PBEsol predicts that SrCd5Bi4 (P-3m1) (-0.5% uniaxial strain along [11-20]) has a theoretical bandgap of 0.00 eV.
HSE03 predicts that stannite-type CZTS (under uniaxial strain of +2.25% in the [110] direction, other dimensions fixed) has a theoretical bandgap of 1.00 eV.
HSE06 predicts that Rb₂PbS₂ (Ibam) has a theoretical bandgap of 2.15 eV.
DD-r²SCANH predicts that C₆H₂Cl₂O₄ (P2₁/c) has a theoretical bandgap of 3.39 eV.
LDA gives SrCu₂O₃ (Cmmm) (+1.5% axial strain in the [001] direction) a theoretical bandgap of 0.00 eV.
In the lab, unstrained AlN (2H, P63mc) shows a band gap of 6.2 eV (300 K). HSEsol gives wurtzite aluminum nitride (under +1.5% shear between [1-100] and [11-20]) a theoretical bandgap of 5.57 eV.
r²SCAN gives YIrAl (P-62m) a theoretical bandgap of 0.00 eV.
PBEsol predicts that MoIrNi (P2₁/m) (under biaxial strain of -1% in the (001) plane) has a theoretical bandgap of 0.00 eV.
mTASK predicts that C18H4F4N4S4 (P-1) has a theoretical bandgap of 1.77 eV.
DSH predicts that AlNbO4 (P21212) (-0.5% biaxial strain in the (100) plane) has a theoretical bandgap of 4.55 eV.
HSE06 predicts that TaAu₃ (I4/mmm) has a theoretical bandgap of 0.00 eV.
optB88-vdW predicts that ScSiO (R-3m) has a theoretical bandgap of 0.22 eV.
PBEsol gives cubic perovskite barium bismuthate (pressure: 8 GPa) a theoretical bandgap of 0.00 eV.
B3LYP+SOC predicts that Sb₂Se₂Te (R-3m) (+1% axial strain in the [0001] direction) has a theoretical bandgap of 1.03 eV.
mBJ predicts that C8O4Se2 (Pca21) has a theoretical bandgap of 2.27 eV.
PBEsol+DMFT predicts that BiMnF₆ (R-3) has a theoretical bandgap of 2.23 eV.
When WSe2 (P63/mmc) is measured, the band gap is 1.2 eV (n-type). RS-DDH predicts that 2H-tungsten diselenide (P6₃/mmc) (under +1.12% shear between [11-20] and [1-100]) has a theoretical bandgap of 1.40 eV.
M06-SX predicts that Ca₃SeTe₂ (P-3m1) (at the lattice parameters of Ca₃STe₂) has a theoretical bandgap of 2.39 eV.
In the lab, GeS2 (amorphous) shows an optical gap of 3.2 eV (298 K, approximate). HSE06 predicts that germanium disulfide (Fd-3m) has a theoretical bandgap of 1.14 eV.
GW (G₀W₀@HSE06) gives chalcopyrite-type CuPN₂ (under biaxial strain of -0.8% in the (100) plane) a theoretical bandgap of 3.37 eV.
PBEsol gives TiGa₂ (Cmmm) (+2.4% axial strain in the [010] direction) a theoretical bandgap of 0.00 eV.
LDA predicts that Pt2Ge2TeSe (P21) (+1% uniaxial strain along [010]) (remark: doubtful: the gap is so narrow that the bands may be crossed or inverted) has a theoretical bandgap of 0.07 eV.
r²SCAN predicts that W₃Cr₂ (P4/mmm) has a theoretical bandgap of 0.00 eV.
PBEsol0 gives Hf2Zr2SSe7 (P3m1) (-1.5% biaxial strain in the (0001) plane) a theoretical bandgap of 1.39 eV.